Computed values

Bi2Ti3(PO4)6 in R3 by DFT (r2SCAN) => me* in the ab plane 24 m0, electron m* (∥ c) 17 m0
KNaMoS4 in P21/m by r2SCAN+rVV10 => principal EFG component Vzz at the K site -0.70 ×10²¹ V/m², electric field gradient asymmetry η at the potassium nucleus 0.10, magnitude of CQ(K) 1.02 MHz, highest nuclear quadrupole resonance frequency of potassium 0.513 MHz, principal EFG component Vzz at the Na site 0.48 ×10²¹ V/m², electric field gradient asymmetry η at the sodium nucleus 0.42